AlN, N–N complex (N_{i}–N_{i}), charge -1, spin 1/2, about C1 symmetry, nucleus: N with 4 Al at 1.84 to 2.00 Å, 2.32 Å from the atom with the most spin | DD-PBE0 on HSE06 geometries | isotropic ¹⁴N hyperfine coupling a: 26.3 MHz | axial ¹⁴N hyperfine coupling b (A∥ = a + 2b): 5.22 MHz | quadrupole coupling eQVzz/h of ¹⁴N: 0.59 MHz | net spin on the atom (in its Voronoi cell): 0.101 electrons